compound	symmetry	theory	remark	mixing energy relative to SnSi3Ge4 and SnSi3C4 in the Cm structure [meV per atom]
C3GeSi3Sn	No. 8	GFN1-xTB (tight binding)	doubtful: the cell and its end members may not have kept one structure	20.93